Computed values

| Compound | Theory | Remark | Reaction energy relative to isolated adsorbed species, without coadsorbate interactions [eV] |
|---|---|---|---|
| H-transfer step from adsorbed CH₃O to the Ru(0001) surface, CH₃O* → HCHO* + H* | r²SCAN+rVV10//rev-vdW-DF2 | not checked against measurements | -0.05 |
| reaction of adsorbed MoOCl₃ with adsorbed AlH₂ to form adsorbed AlH₂Cl and MoOCl₂ on Mo(110) | RPBE//rev-vdW-DF2 | this method puts whole depositions too far uphill | -0.64 |